Within LDA, a neutral W vacancy in W3Ni2N (space group P4132) (24-atom cell, from the pure elements) (remark: doubtful: it includes the strain energy of another functional's geometry) is found to have a defect formation energy of 2.69 eV.